Simulation summary

According to PBE+D3(BJ), Sr₃Zn₆As₂PSb₃ (P31m) (remark: doubtful: it includes the strain energy of another functional's geometry) has a ΔH_mix relative to SrZn₂AsSb (P3m1) and SrZn₂PSb (P3m1) of -0.400 meV atom⁻¹.